an SnS-type monolayer of SnSiTe2 (Si and Te above, Sn and Te below), uniform polarization reversal at fixed lattice, s is the path length over all atoms | r2SCAN+rVV10 (remark: not checked against measurements) | polar cation displacement in the armchair direction at s = 0.88 Å -0.24 Å | polar cation displacement in the armchair direction at s = 1.04 Å -0.35 Å | polar cation displacement in the armchair direction at s = 1.16 Å -0.41 Å